DFT results

formula, space group, method, result
V4W5Mo4, C2/m, r²SCAN, unscreened plasma energy of free electrons 6.30 eV; least unscreened plasma energy over polarisations 6.16 eV; lowest plasmon 10.91 eV; plasmonic quality −ε1/ε2 at 633 nm 0.05; sunlight absorbed by an opaque piece 35 %; daylight through a 10 nm film 17 %
AgAl(SO4)2, C2/m, r²SCAN, electron mass (at 17° from [101]) 0.60 m_e; electron mass (along b) 0.61 m_e; electron mass (at 12° from [10−1]) 0.69 m_e